DFT results

* dissociative electron attachment to gas-phase SiCl2BrI yielding SiClBrI⁻ + Cl: CCSD(T)//ωB97X-D3(BJ) (remark: not checked against measurements) thermochemical threshold energy at 0 K 1.35 eV
* a-InGaO (In:Ga = 3:1), O atom (bonded to 4 In at 2.13 to 2.59 Å), defect-free, quenched sample 1: HSE06 on r2SCAN geometries (remark: such values missed their lab check; a learned potential made the glass) quadrupole coupling C_Q of ¹⁷O 4.12 MHz